Relaxed structures from a DFT study of an N dangling bond (backed by two Si and one Ga) near the interface of Si3N4 on the polar faces of Al0.25Ga0.75N

They can include metastable forms and reference structures, such as a clean host or a free molecule. Learned potentials proposed many of the starting structures, and made any amorphous part.

A reaction's end (Al20Ga55H22N146Si50, charge +1), relaxed in r2SCAN:
293
Lattice="11.4786 0 0 -0.4415 11.4701 0 -0.3003 -0.2072 23.7841" pbc="T T T"
H 7.262 10.319 0.016
N 10.194 1.204 0.47
N 0.04 6.634 0.537
N 9.172 4.411 0.678
N 6.987 1.984 0.777
N 3.829 2.719 0.833
N 0.747 3.525 0.836
N 6.086 5.03 0.765
N 2.123 8.901 0.834
N 10.559 9.684 0.813
N 4.301 11.084 0.775
N 1.633 0.42 0.94
N 3.098 5.808 0.942
N 8.3 7.373 0.914
N 5.24 8.045 0.905
N 7.464 10.426 1
Ga 8.738 2.501 1.237
Al 0.401 1.682 1.349
Ga 10.136 7.861 1.324
Al 9.246 10.97 1.304
Ga 6.534 0.282 1.419
Ga 3.356 0.897 1.433
Ga 5.686 3.191 1.395
Ga 10.949 4.875 1.396
Ga 7.832 5.575 1.442
Al 4.76 6.273 1.446
Ga 1.789 7.052 1.369
Al 0.836 10.191 1.404
Ga 2.576 4.101 1.454
Ga 6.983 8.635 1.536
Ga 3.898 9.333 1.489
N 8.786 2.517 3.247
N 9.223 10.94 3.224
N 0.354 1.757 3.266
N 10.961 4.848 3.309
N 10.099 7.844 3.286
N 0.857 10.078 3.317
N 6.524 0.209 3.367
N 3.487 0.957 3.38
N 5.658 3.323 3.354
N 2.572 4.058 3.402
N 7.821 5.549 3.365
N 4.821 6.331 3.369
N 1.733 7.114 3.368
N 6.944 8.615 3.446
N 3.893 9.322 3.416
Ga 1.68 0.447 3.908
Ga 10.093 1.243 3.931
Ga 6.994 2.016 3.923
Ga 9.198 4.288 3.943
Al 3.039 5.831 3.917
Ga 10.543 9.651 3.918
Ga 3.899 2.756 3.981
Ga 0.801 3.52 3.958
Al 6.083 5.059 3.968
Ga -0.036 6.612 3.983
Ga 8.329 7.345 3.968
Al 5.213 8.08 4.006
Al 2.133 8.858 3.988
Ga 7.452 10.436 3.959
Ga 4.34 11.145 4.025
N 2.995 5.844 5.848
N 1.689 0.46 5.885
N 10.092 1.228 5.887
N 6.984 1.959 5.898
N 3.892 2.751 5.929
N 0.771 3.545 5.918
N 9.248 4.301 5.896
N 6.102 5.044 5.856
N -0.034 6.56 5.938
N 8.332 7.361 5.907
N 5.188 8.13 5.889
N 2.16 8.853 5.893
N 10.531 9.653 5.873
N 7.418 10.456 5.915
N 4.365 11.13 5.98
Al 6.544 0.214 6.52
Ga 3.448 0.962 6.549
Ga 0.379 1.736 6.543
Ga 8.758 2.5 6.502
Ga 5.667 3.26 6.523
Ga 2.566 4.052 6.511
Al 10.977 4.804 6.51
Ga 7.87 5.559 6.487
Ga 4.771 6.321 6.508
Al 1.717 7.097 6.482
Ga 10.109 7.875 6.519
Ga 6.974 8.645 6.493
Al 3.89 9.367 6.514
Ga 0.826 10.146 6.535
Ga 9.207 10.917 6.53
N 6.533 0.216 8.429
N 8.754 2.502 8.45
N 10.985 4.792 8.411
N 7.822 5.555 8.428
N 1.724 7.095 8.38
N 6.942 8.626 8.443
N 3.919 9.329 8.408
N 3.417 0.999 8.52
N 0.411 1.697 8.521
N 5.628 3.284 8.491
N 2.607 4.006 8.487
N 4.823 6.316 8.476
N 10.102 7.911 8.466
N 0.841 10.191 8.514
N 9.208 10.915 8.486
Ga 9.193 4.312 9.017
Al 6.105 5.034 9.039
Ga -0.046 6.604 9.012
Ga 8.311 7.361 9.003
Al 5.22 8.092 9.019
Ga 10.081 1.234 9.099
Ga 6.979 1.996 9.079
Al 3.898 2.749 9.078
Ga 0.827 3.513 9.1
Ga 3.02 5.818 9.072
Ga 2.15 8.862 9.096
Ga 7.424 10.408 9.07
Ga 4.307 11.134 9.051
Al 1.711 0.451 9.155
Ga 10.554 9.693 9.174
N 9.191 4.313 10.945
N 6.126 5.006 10.943
N -0.022 6.642 10.941
N 8.341 7.382 10.916
N 5.207 8.087 10.912
N 10.063 1.296 11.049
N 3.903 2.752 10.998
N 2.964 5.834 11.048
N 7.426 10.413 11.037
N 4.26 11.049 10.997
N 1.678 0.451 11.087
N 7.034 1.982 11.06
N 0.808 3.491 11.118
N 2.176 8.809 11.072
N 10.552 9.754 11.2
Ga 10.957 4.869 11.514
Ga 4.794 6.28 11.545
Ga 6.462 0.167 11.579
Al 0.342 1.701 11.643
Al 8.782 2.58 11.572
Ga 5.674 3.234 11.605
Ga 7.865 5.624 11.574
Al 1.659 7.084 11.645
Ga 10.093 7.902 11.591
Ga 6.984 8.6 11.552
Al 3.925 9.271 11.595
Ga 3.467 0.945 11.7
Ga 2.6 4.025 11.659
Ga 9.125 11.024 11.743
Ga 0.929 10.114 11.854
H 0.235 1.543 13.227
H 3.689 1.128 13.276
N 6.088 0.011 13.413
N 8.93 2.95 13.381
N 10.793 5.195 13.448
N 6.987 8.295 13.443
N 8.07 5.778 13.495
N 4.995 6.135 13.461
N 1.434 7.098 13.548
N 10.006 7.812 13.488
H 2.548 5.419 13.616
N 4.058 8.708 13.552
N 5.547 3.161 13.725
N 2.906 4.447 13.706
N 9.019 0 13.797
N 1.544 9.801 13.81
H 6.531 3.401 13.913
H -0.03 4.518 13.866
Si 9.138 4.568 13.932
H 4.255 9.648 13.939
Si 8.402 7.424 14.004
Si 5.495 7.652 14.043
Si -0.212 6.831 14.115
H 0.448 2.651 14.302
Si 4.638 4.691 14.26
Si 2.389 8.345 14.317
H 9.318 10.973 14.348
Si 5.611 1.335 14.449
Si 6.956 11.181 14.475
Si 8.836 1.722 14.557
N 0.542 3.391 15.015
N 7.255 1.39 15.135
Si 0.885 10.596 15.104
Si 2.141 3.888 15.216
N 1.522 0.803 15.357
N 10.663 10.649 15.532
N 9.192 4.328 15.601
N 3.374 2.751 15.656
N 8.468 7.867 15.709
N 4.654 0.477 15.759
N 10.089 1.839 15.762
N 5.69 7.664 15.753
N 6.585 10.183 15.783
N -0.379 6.795 15.865
Si 10.595 3.46 16.039
N 4.733 4.844 15.972
N 2.808 8.041 16.003
Si -0.108 0.807 16.133
Si 3.018 1.182 16.119
H 9.031 5.123 16.206
N 1.954 5.266 16.267
Si 7.04 8.597 16.299
Si 4.373 7.941 16.75
N 1.283 10.024 16.744
Si 4.541 3.344 16.842
Si 9.806 7.592 16.751
Si 5.27 10.873 16.779
H 6.432 2.074 16.928
Si 0.487 5.761 17.02
Si 3.454 5.408 17.081
Si -0.368 10.204 17.155
N 4.238 9.587 17.375
N 11.072 4.215 17.469
Si 2.504 9.169 17.456
N 5.693 2.366 17.575
H 6.816 6.05 17.686
N 2.588 1.377 17.762
N 10.3 8.921 17.794
N -0.143 0.324 17.857
N 9.401 6.438 17.94
N 6.849 0.129 18.029
N 3.486 3.998 18.039
N 4.063 6.717 17.96
N 7.081 8.775 18.008
H 2.035 0.633 18.163
N 0.604 6.755 18.445
H 8.728 2.147 18.538
Si 7.928 5.997 18.648
Si 7.37 10.369 18.737
Si 2.667 2.733 18.798
Si 10.058 3.891 18.916
Si 5.909 1.281 19.016
N 9.645 2.212 18.973
N 8.354 4.434 19.196
Si 10.565 6.519 19.233
N 2.106 8.854 19.187
Si 10.361 0.691 19.278
N 8.978 10.679 19.355
Si 10.107 9.302 19.5
Si 6.503 8.133 19.577
Si 4.279 6.29 19.692
N 4.976 -0.06 19.807
N 1.297 3.033 19.822
Si 1.604 7.274 19.8
N 10.931 4.983 19.933
N 3.82 2.302 19.966
N 5.421 4.908 20.012
N 2.566 5.865 20.123
N 7.497 6.867 20.099
N 4.895 7.934 20.131
N 6.401 2.484 20.226
N 9.896 7.777 20.173
N 6.64 9.763 20.174
N 2.139 0.328 20.35
Si 7.11 4.053 20.297
N -0.029 9.895 20.45
Si 1.716 10.072 20.433
Si 1.124 4.658 20.474
Si 4.894 3.375 20.611
Si 3.771 0.744 20.651
Si 4.78 9.744 20.662
Si 1.123 1.599 20.909
N 10.985 0.94 20.995
H -0.39 10.707 20.969
Si 8.692 7.378 21.327
N 0.705 7.373 21.414
H 0.165 8.238 21.375
N 3.134 9.888 21.526
Si 7.259 10.102 21.775
N 8.364 0.291 22.01
N 7.344 4.329 22.033
N 0.775 4.834 22.184
N 9.546 6.034 22.214
N 8.203 8.753 22.175
H 7.56 0.835 22.348
N 4.068 0.949 22.328
N 4.503 3.653 22.264
N 5.527 10.156 22.261
Si 9.803 1.262 22.375
N 1.665 2.3 22.393
N 10.106 3.042 22.374
H 5.467 6.146 22.392
Si -0.164 6.246 22.504
Si 8.955 4.41 22.689
Si 5.76 4.756 22.798
Si 4.046 10.835 22.812
Si 3.419 2.419 22.898
Si 0.367 3.354 22.897
H 1.899 8.673 23.596
H 10.207 9.453 23.572
H 7.941 7.323 23.688
H 4.969 7.895 23.668

A reaction's end (Al20Ga55H22N146Si50, charge +1), relaxed in r2SCAN under constraints:
293
Lattice="11.4786 0 0 -0.4415 11.4701 0 -0.3003 -0.2072 23.7841" pbc="T T T"
H 7.288 10.299 0.013
N 10.193 1.204 0.467
N 0.036 6.634 0.541
N 9.168 4.412 0.678
N 6.986 1.982 0.774
N 3.829 2.718 0.833
N 0.744 3.524 0.839
N 6.083 5.028 0.769
N 2.124 8.898 0.832
N 10.56 9.682 0.811
N 4.3 11.082 0.77
N 1.634 0.418 0.939
N 3.099 5.806 0.944
N 8.299 7.371 0.917
N 5.241 8.043 0.906
N 7.466 10.422 0.999
Ga 8.738 2.499 1.234
Al 0.401 1.679 1.346
Ga 10.135 7.86 1.326
Al 9.248 10.969 1.303
Ga 6.536 0.278 1.411
Ga 3.357 0.895 1.431
Ga 5.686 3.188 1.394
Ga 10.945 4.875 1.397
Ga 7.83 5.573 1.444
Al 4.76 6.271 1.449
Ga 1.789 7.05 1.367
Al 0.838 10.187 1.401
Ga 2.575 4.099 1.454
Ga 6.984 8.633 1.539
Ga 3.9 9.332 1.487
N 8.79 2.513 3.244
N 9.228 10.935 3.223
N 0.357 1.751 3.263
N 10.964 4.844 3.309
N 10.102 7.84 3.286
N 0.862 10.072 3.314
N 6.53 0.204 3.362
N 3.493 0.952 3.378
N 5.664 3.318 3.353
N 2.577 4.053 3.402
N 7.824 5.545 3.366
N 4.825 6.326 3.371
N 1.737 7.11 3.367
N 6.949 8.61 3.448
N 3.898 9.318 3.414
Ga 1.684 0.441 3.902
Ga 10.095 1.238 3.929
Ga 7 2.01 3.922
Ga 9.2 4.282 3.942
Al 3.043 5.826 3.916
Ga 10.547 9.647 3.918
Ga 3.905 2.75 3.978
Ga 0.804 3.514 3.953
Al 6.089 5.053 3.969
Ga -0.032 6.608 3.98
Ga 8.333 7.339 3.97
Al 5.218 8.075 4.006
Al 2.138 8.853 3.986
Ga 7.457 10.431 3.958
Ga 4.348 11.141 4.022
N 3.004 5.838 5.848
N 1.698 0.452 5.878
N 10.096 1.22 5.884
N 6.994 1.953 5.898
N 3.904 2.744 5.926
N 0.778 3.536 5.911
N 9.255 4.293 5.893
N 6.113 5.036 5.858
N -0.025 6.555 5.934
N 8.341 7.352 5.91
N 5.197 8.121 5.89
N 2.168 8.846 5.893
N 10.539 9.645 5.873
N 7.425 10.448 5.914
N 4.376 11.123 5.979
Al 6.555 0.209 6.521
Ga 3.456 0.954 6.541
Ga 0.385 1.725 6.533
Ga 8.767 2.494 6.506
Ga 5.679 3.253 6.525
Ga 2.574 4.042 6.501
Al 10.985 4.798 6.501
Ga 7.882 5.549 6.493
Ga 4.782 6.312 6.506
Al 1.725 7.089 6.48
Ga 10.119 7.867 6.52
Ga 6.984 8.636 6.494
Al 3.9 9.36 6.508
Ga 0.833 10.139 6.531
Ga 9.213 10.908 6.529
N 6.549 0.211 8.432
N 10.999 4.788 8.395
N 7.842 5.541 8.435
N 1.736 7.086 8.381
N 6.954 8.612 8.444
N 3.933 9.321 8.403
N 3.427 0.989 8.512
N 0.419 1.68 8.505
N 8.769 2.496 8.455
N 5.644 3.278 8.496
N 2.618 3.99 8.473
N 4.838 6.303 8.477
N 10.117 7.899 8.466
N 0.85 10.182 8.513
N 9.215 10.9 8.485
Ga 9.223 4.304 9.032
Al 6.127 5.026 9.049
Ga -0.036 6.587 9.015
Ga 8.328 7.348 9.007
Al 5.232 8.081 9.013
Ga 4.321 11.129 9.038
Al 1.721 0.445 9.146
Ga 10.093 1.219 9.097
Ga 6.997 1.992 9.09
Al 3.911 2.739 9.066
Ga 0.828 3.498 9.078
Ga 3.032 5.796 9.052
Ga 2.163 8.858 9.079
Ga 7.435 10.394 9.074
Ga 10.56 9.68 9.174
N 0.007 6.634 10.948
N 8.366 7.367 10.918
N 5.215 8.074 10.907
N 10.077 1.27 11.042
N 3.919 2.739 10.987
N 9.247 4.305 10.956
N 6.152 5.008 10.959
N 2.969 5.799 11.035
N 7.431 10.391 11.043
N 4.274 11.046 10.982
N 1.696 0.442 11.085
N 7.052 1.983 11.079
N 0.811 3.458 11.061
N 2.197 8.809 11.067
N 10.559 9.74 11.202
Ga 4.795 6.266 11.527
Ga 6.477 0.16 11.574
Al 0.35 1.693 11.642
Al 8.82 2.574 11.581
Ga 5.684 3.239 11.617
Ga 2.577 3.975 11.616
Ga 11.022 4.851 11.592
Ga 7.917 5.599 11.592
Al 1.697 7.081 11.572
Ga 10.115 7.883 11.6
Ga 6.999 8.569 11.551
Al 3.95 9.274 11.58
Ga 3.486 0.938 11.683
Ga 0.929 10.112 11.832
Ga 9.127 11.014 11.754
H 0.269 1.55 13.226
H 3.766 1.128 13.278
N 6.049 -0.03 13.396
N 9.044 2.933 13.371
N 6.988 8.182 13.427
H 1.542 4.788 13.543
N 11.094 5.109 13.516
N 8.223 5.729 13.483
N 4.842 6.13 13.458
N 10.061 7.798 13.502
N 1.539 7.113 13.577
N 4.1 8.749 13.551
N 5.403 3.198 13.699
N 2.531 4.319 13.691
N 8.989 0 13.795
N 1.512 9.775 13.795
Si 9.374 4.546 13.91
H 2.043 6.264 13.856
H 4.369 9.692 13.893
H 6.346 3.516 13.976
Si 8.443 7.376 14.004
Si 5.484 7.61 14.046
Si -0.233 6.733 14.142
Si 4.405 4.699 14.233
Si 2.47 8.449 14.337
Si 5.527 1.32 14.395
H 0.335 2.644 14.386
H 9.284 10.987 14.366
Si 6.925 11.21 14.465
Si 8.802 1.74 14.552
N 7.185 1.433 15.059
Si 0.858 10.572 15.101
N 1.563 0.753 15.333
N 0.483 3.136 15.277
Si 2.036 3.772 15.303
N 10.649 10.692 15.517
N 9.184 4.322 15.584
N 3.36 2.73 15.674
N 8.47 7.873 15.698
N 4.638 0.454 15.75
N 9.953 1.782 15.844
N 5.687 7.653 15.754
N 6.57 10.189 15.763
N 4.606 4.868 15.929
N -0.4 6.786 15.883
N 2.814 8.039 15.994
Si -0.089 0.884 16.093
Si 3.023 1.148 16.127
Si 10.491 3.401 16.136
H 8.998 5.136 16.152
N 1.869 5.221 16.28
Si 7.038 8.604 16.279
N 1.248 9.991 16.737
Si 4.506 3.364 16.837
Si 9.797 7.613 16.759
Si 4.373 7.936 16.758
Si 5.259 10.87 16.77
H 6.394 2.086 16.891
Si 0.413 5.729 17.047
Si 3.372 5.413 17.081
Si -0.4 10.25 17.143
N 4.226 9.585 17.375
N 10.992 4.216 17.527
Si 2.486 9.169 17.463
N 5.673 2.388 17.553
H 6.799 6.06 17.692
N -0.136 0.368 17.848
N 2.576 1.367 17.766
N 10.281 8.953 17.786
N 6.834 0.142 18.011
N 3.455 4.005 18.042
N 9.383 6.467 17.953
N 4.02 6.713 17.955
N 7.071 8.791 17.992
H 1.994 0.639 18.157
N 0.579 6.752 18.454
H 8.701 2.155 18.569
Si 7.914 6.014 18.652
Si 7.363 10.386 18.723
Si 2.646 2.73 18.799
Si 5.894 1.298 18.999
N 9.61 2.222 19.018
Si 10.023 3.902 18.971
N 8.332 4.454 19.212
Si 10.543 6.532 19.25
N 2.092 8.855 19.189
Si 10.357 0.708 19.27
N 8.971 10.698 19.345
Si 10.098 9.32 19.493
Si 6.493 8.15 19.566
Si 4.259 6.299 19.689
N 4.965 -0.047 19.796
N 1.279 3.04 19.825
Si 1.583 7.279 19.803
N 3.803 2.31 19.965
N 5.401 4.921 20.012
N 10.907 5.003 19.968
N 2.549 5.873 20.128
N 7.482 6.885 20.101
N 4.883 7.946 20.112
N 6.382 2.499 20.215
N 9.882 7.8 20.18
N 6.633 9.779 20.161
Si 7.087 4.068 20.302
N 2.13 0.336 20.353
N -0.039 9.906 20.447
Si 1.703 10.08 20.431
Si 1.109 4.666 20.483
Si 3.763 0.75 20.649
Si 4.874 3.386 20.608
Si 4.771 9.757 20.65
Si 1.114 1.605 20.914
N 10.979 0.944 20.998
H -0.399 10.719 20.966
Si 8.677 7.397 21.331
N 0.691 7.382 21.42
H 0.15 8.247 21.381
N 3.127 9.897 21.519
Si 7.247 10.118 21.766
N 8.353 0.304 22.007
N 7.331 4.335 22.037
N 0.769 4.841 22.195
N 9.529 6.049 22.223
N 8.186 8.77 22.178
N 5.518 10.165 22.249
H 7.551 0.849 22.346
N 4.063 0.954 22.325
N 4.492 3.659 22.264
Si 9.796 1.268 22.371
N 1.659 2.306 22.395
N 10.098 3.05 22.375
H 5.452 6.149 22.398
Si -0.176 6.252 22.507
Si 8.945 4.418 22.69
Si 5.749 4.759 22.802
Si 4.04 10.839 22.807
Si 3.412 2.421 22.898
Si 0.36 3.359 22.901
H 1.9 8.669 23.594
H 10.207 9.452 23.571
H 7.939 7.316 23.691
H 4.972 7.891 23.669

A reaction's end (Al20Ga55H22N146Si50, charge +1), relaxed in r2SCAN:
293
Lattice="11.4786 0 0 -0.4415 11.4701 0 -0.3003 -0.2072 23.7841" pbc="T T T"
H 7.278 10.32 0.021
N 10.196 1.202 0.479
N 0.041 6.632 0.542
N 9.174 4.408 0.684
N 6.99 1.982 0.786
N 3.831 2.716 0.837
N 0.748 3.522 0.842
N 6.087 5.027 0.767
N 2.124 8.9 0.839
N 10.561 9.683 0.822
N 4.302 11.083 0.779
N 8.302 7.371 0.918
N 5.242 8.044 0.907
N 1.634 0.419 0.951
N 3.099 5.805 0.951
N 7.468 10.424 1.007
Ga 8.741 2.498 1.242
Ga 10.138 7.858 1.326
Al 9.249 10.97 1.313
Ga 6.535 0.279 1.42
Ga 3.358 0.895 1.438
Al 0.402 1.681 1.357
Ga 5.687 3.19 1.395
Ga 10.951 4.873 1.401
Ga 7.832 5.572 1.442
Al 4.763 6.271 1.446
Ga 1.79 7.051 1.37
Al 0.839 10.189 1.412
Ga 2.576 4.097 1.457
Ga 6.985 8.633 1.538
Ga 3.901 9.331 1.49
N 9.228 10.94 3.235
N 0.357 1.755 3.278
N 8.791 2.514 3.257
N 10.965 4.844 3.316
N 10.102 7.842 3.289
N 0.861 10.078 3.327
N 6.527 0.206 3.37
N 3.489 0.954 3.388
N 5.661 3.321 3.356
N 2.574 4.055 3.408
N 7.824 5.547 3.367
N 4.825 6.329 3.37
N 1.735 7.113 3.37
N 6.948 8.613 3.448
N 3.897 9.32 3.418
Ga 1.682 0.446 3.918
Ga 10.098 1.242 3.944
Ga 6.996 2.013 3.924
Ga 9.2 4.287 3.946
Al 3.043 5.83 3.915
Ga 10.546 9.648 3.922
Ga 3.904 2.754 3.982
Ga 0.804 3.517 3.967
Al 6.087 5.057 3.969
Ga -0.033 6.611 3.985
Ga 8.332 7.343 3.969
Al 5.216 8.078 4.008
Al 2.138 8.856 3.99
Ga 7.454 10.434 3.961
Ga 4.345 11.142 4.027
N 3.001 5.844 5.845
N 1.692 0.461 5.907
N 10.101 1.227 5.91
N 6.988 1.957 5.901
N 3.898 2.749 5.929
N 0.776 3.54 5.936
N 9.252 4.3 5.901
N 6.107 5.042 5.857
N -0.03 6.559 5.94
N 8.336 7.359 5.91
N 5.192 8.129 5.89
N 2.166 8.851 5.895
N 10.536 9.649 5.879
N 7.422 10.454 5.918
N 4.371 11.127 5.983
Al 6.549 0.212 6.524
Ga 8.757 2.503 6.502
Ga 5.672 3.259 6.527
Ga 2.578 4.054 6.508
Al 10.979 4.806 6.512
Ga 7.872 5.558 6.49
Ga 4.776 6.32 6.51
Al 1.723 7.093 6.484
Ga 10.113 7.871 6.523
Ga 6.977 8.641 6.496
Al 3.896 9.364 6.517
Ga 0.832 10.136 6.536
Ga 9.209 10.908 6.531
Ga 3.462 0.963 6.551
Ga 0.387 1.736 6.564
N 6.541 0.214 8.433
N 10.987 4.799 8.413
N 7.828 5.552 8.431
N 1.729 7.091 8.377
N 6.946 8.621 8.445
N 3.925 9.326 8.411
N 3.433 0.998 8.521
N 8.751 2.505 8.453
N 5.632 3.283 8.49
N 2.623 4.01 8.477
N 4.832 6.314 8.473
N 10.106 7.91 8.47
N 0.849 10.177 8.516
N 9.209 10.903 8.491
N 0.419 1.699 8.6
Ga 9.196 4.315 9.025
Al 6.109 5.032 9.047
Ga -0.036 6.611 9.021
Ga 8.315 7.357 9.01
Al 5.225 8.087 9.025
Al 1.75 0.42 9.135
Ga 10.047 1.221 9.074
Ga 6.974 1.997 9.088
Al 3.905 2.755 9.097
Ga 0.854 3.563 9.088
Ga 3.031 5.819 9.085
Ga 2.161 8.847 9.106
Ga 7.421 10.399 9.077
Ga 4.319 11.127 9.06
Ga 10.561 9.684 9.181
N 6.13 4.999 10.944
N -0.013 6.643 10.946
N 8.345 7.378 10.92
N 5.211 8.086 10.913
N 3.904 2.76 11
N 9.197 4.31 10.951
N 2.968 5.84 11.034
N 7.426 10.408 11.044
N 4.264 11.048 11.004
N 1.692 0.438 11.09
N 10.066 1.284 11.061
N 7.044 1.98 11.064
N 0.825 3.51 11.131
N 2.183 8.802 11.078
N 10.56 9.751 11.208
Al 0.373 1.721 11.258
Ga 10.958 4.88 11.527
Ga 6.465 0.168 11.592
Al 8.781 2.584 11.58
Ga 5.673 3.23 11.63
Ga 7.859 5.621 11.584
Ga 4.788 6.274 11.556
Ga 10.096 7.893 11.603
Ga 6.982 8.589 11.562
Al 3.932 9.265 11.607
Ga 3.492 0.966 11.711
Al 1.674 7.066 11.678
Ga 2.626 4.064 11.785
Ga 9.12 10.995 11.755
Ga 0.942 10.083 11.872
H -0.194 1.398 13.157
H 3.646 1.107 13.286
N 6.095 0.03 13.425
H 0.52 1.202 13.351
N 8.985 2.934 13.385
N 6.98 8.283 13.449
N 10.797 5.206 13.452
N 8.078 5.765 13.498
N 5.011 6.115 13.453
N 1.395 7.154 13.548
N 9.991 7.82 13.495
N 4.056 8.699 13.556
N 5.576 3.144 13.731
N 2.955 4.285 13.657
N 9.029 -0.003 13.806
N 1.564 9.831 13.817
H 6.547 3.402 13.946
H -0.007 4.544 13.87
Si 9.158 4.567 13.936
Si 8.394 7.416 14.011
Si 5.489 7.624 14.046
H 4.258 9.632 13.955
Si -0.213 6.849 14.122
Si 4.56 4.665 14.216
Si 2.384 8.343 14.321
H 0.473 2.653 14.373
H 9.312 10.959 14.368
Si 5.62 1.356 14.467
Si 6.957 11.184 14.485
Si 8.838 1.727 14.581
N 0.558 3.422 15.017
Si 2.186 3.927 15.13
Si 0.893 10.595 15.122
N 7.269 1.39 15.156
N 1.508 0.818 15.333
N 10.669 10.646 15.546
N 9.197 4.314 15.604
N 3.365 2.747 15.704
N 8.462 7.859 15.716
N 4.657 0.474 15.767
N 10.117 1.842 15.756
N 5.685 7.662 15.756
N 6.587 10.182 15.788
N 4.705 4.841 15.946
N -0.386 6.797 15.871
Si 10.614 3.469 16.044
N 2.802 8.057 16.01
Si 3.016 1.185 16.129
Si -0.108 0.801 16.167
H 9.017 5.103 16.212
N 1.952 5.273 16.25
Si 7.034 8.592 16.301
Si 4.535 3.35 16.843
Si 9.801 7.585 16.757
Si 4.369 7.935 16.752
N 1.293 10.048 16.759
Si 5.269 10.871 16.785
H 6.434 2.085 16.942
Si 0.5 5.764 17.014
Si 3.444 5.404 17.062
Si -0.363 10.195 17.169
N 4.244 9.583 17.386
N 11.076 4.217 17.478
Si 2.511 9.174 17.462
N 5.693 2.374 17.585
H 6.812 6.045 17.694
N 2.573 1.361 17.771
N 10.301 8.914 17.803
N -0.147 0.315 17.873
N 9.397 6.433 17.947
N 6.848 0.128 18.035
N 4.056 6.71 17.957
N 7.08 8.773 18.012
N 3.485 4.009 18.052
H 2.064 0.607 18.207
N 0.604 6.754 18.448
H 8.717 2.148 18.569
Si 7.926 5.992 18.655
Si 7.366 10.365 18.742
Si 2.664 2.735 18.791
Si 10.06 3.891 18.919
Si 5.904 1.282 19.017
N 9.646 2.209 18.977
N 8.354 4.429 19.204
Si 10.566 6.515 19.234
N 2.104 8.855 19.192
Si 10.355 0.687 19.292
N 8.975 10.674 19.364
Si 10.105 9.297 19.509
Si 6.5 8.129 19.579
Si 4.274 6.283 19.684
N 4.973 -0.066 19.812
N 1.298 3.03 19.828
Si 1.604 7.272 19.802
N 10.931 4.981 19.94
N 3.819 2.296 19.962
N 5.422 4.905 20.019
N 2.564 5.864 20.132
N 7.495 6.864 20.106
N 4.891 7.928 20.131
N 6.399 2.479 20.236
N 9.896 7.772 20.179
N 6.637 9.758 20.179
Si 7.107 4.048 20.302
N 2.138 0.323 20.36
Si 1.714 10.067 20.441
Si 1.127 4.657 20.477
N -0.031 9.891 20.458
Si 4.89 3.372 20.611
Si 3.771 0.742 20.653
Si 4.778 9.738 20.664
Si 1.124 1.598 20.913
N 10.984 0.936 21.004
H -0.391 10.704 20.976
Si 8.691 7.375 21.331
N 0.704 7.371 21.42
H 0.162 8.235 21.38
N 3.133 9.881 21.535
Si 7.257 10.097 21.778
N 8.364 0.287 22.017
N 7.344 4.325 22.04
N 0.775 4.831 22.19
N 9.545 6.031 22.221
N 8.204 8.75 22.182
H 7.559 0.834 22.345
N 4.067 0.946 22.331
N 4.5 3.65 22.266
N 5.527 10.151 22.266
Si 9.803 1.259 22.381
N 1.664 2.296 22.4
N 10.105 3.038 22.382
H 5.463 6.144 22.395
Si -0.164 6.243 22.505
Si 8.954 4.407 22.693
Si 5.758 4.754 22.797
Si 4.046 10.832 22.814
Si 3.418 2.415 22.901
Si 0.367 3.351 22.902
H 1.897 8.675 23.601
H 10.209 9.455 23.581
H 7.943 7.322 23.691
H 4.972 7.895 23.67
